First-principles data

formula; symmetry; case; theory; result
NiTiSb; F-43m; (111) slab; the study of adsorption in HSE06+D4 (starting from r2SCAN's structures); "ΔE_H* (HSE06+D4) -1.11 eV; ΔE_Cl* (HSE06+D4) -2.66 eV; hydrogen adsorption energy minus chlorine adsorption energy using HSE06 with the D4 dispersion correction 1.54 eV"
ZrTi2Ge; Cmcm; (001) surface; the study of adsorption in HSE06+D4 (starting from r2SCAN's structures); ΔE_H* (HSE06+D4) -1.46 eV